Calculated properties

| formula | method | remark | per-path rate constant for hopping along the foot of the step at 25 °C [s⁻¹] | per-path rate constant for hopping along the foot of the step at 100 °C [s⁻¹] | per-path rate constant for hopping along the foot of the step at 250 °C [s⁻¹] | per-path rate constant for hopping along the foot of the step at 400 °C [s⁻¹] |
|---|---|---|---|---|---|---|
| single Ir adatom at a B-type step on Ir(111) with 50% Ti in the edge row, at every other site | transition-state theory on r2SCAN+rVV10 | this method missed its lab check on barriers; the adatom is metastable, as it's lower once it enters or rearranges the surface; the added element's arrangement is assumed | 0.0013 | 1.3 | 3500 | 280000 |
| single Mo adatom at a type-A step edge (square microfacet) of Rh(111) | transition-state theory on r2SCAN+rVV10 with PBEsol's prefactor | this method missed its lab check on barriers; the adatom is metastable, as it's lower once it enters or rearranges the surface; the slab's magnetism may be an artefact | 0.035 | 23 | 39000 | 2.4e+06 |